Simulation summary

formula, symmetry, case, functional, result
GaPON2, P21, -, DFT (r2SCAN), E_f -1.13 eV atom⁻¹
Sc2Nd2BaLi2Te6, R-3m, -, DFT (r2SCAN), color coordinate difference a* − b* 31
ZnCuGePN4, I-4, "temperature: 300, grain: 20", DFT (r2SCAN), "largest eigenvalue of κ_lat (r2SCAN, phonon BTE, T = 300 K) 16.58 W m⁻¹ K⁻¹; isotope-pure κ_ph at T = 300 K, averaged over directions (BTE, r2SCAN) 13.99 W m⁻¹ K⁻¹; relative weight of four-phonon processes in the scattering of heat-conducting phonons at 300 K (r2SCAN Boltzmann transport) 15.9 %; phonon mean free path at 50% cumulative lattice thermal conductivity at 300 K (BTE, r2SCAN) 133.5 nm; lattice thermal conductivity κ_a at 300 K from r2SCAN BTE calculations 11.89 W m⁻¹ K⁻¹; phonon thermal conductivity along b at 300 K from r²SCAN Boltzmann transport calculations 11.89 W m⁻¹ K⁻¹"
Al7Ir8Mg, R-3m, -, DFT (r2SCAN), E_f -1.01 eV atom⁻¹